DFT results

* BaGaP2O8 (C2/m), S substituting for P, 1 in 8: GGA-PBEsol (remark: doubtful: the cell isn't fully relaxed) substitution energy 1.09 eV
* As2Mo (C2/m), Ca_Mo, 1 in 12: r²SCAN substitution energy 0.43 eV